Calculated properties

| Formula | Space group | Method | Result |
|---|---|---|---|
| Ac1 Ir3 Ni2 | P6/mmm | r2SCAN | heat of formation -0.40 eV/atom |
| Ge3As2Te6 | R3m | r²SCAN+rVV10 | imaginary dielectric function ε2 (interband only) at 0.5 eV 43; imaginary dielectric function ε2 (interband only) at 0.75 eV 42; imaginary dielectric function ε2 (interband only) at 1 eV 50; imaginary dielectric function ε2 (interband only) at 1.25 eV 62; imaginary dielectric function ε2 (interband only) at 1.5 eV 68; imaginary dielectric function ε2 (interband only) at 2 eV 46 |